Calculated properties

## gaseous ZrCl2(OH), name: dichloro(hydroxo)zirconium
PBE0-D3(BJ)//ωB97X-D3(BJ) results
remark: not checked against measurements
vertical ionization energy: 7.61 eV
adiabatic ionization energy: 7.35 eV
VEA: 0.75 eV
adiabatic electron affinity (AEA): 0.87 eV
first VDE of the corresponding monoanion: 1.12 eV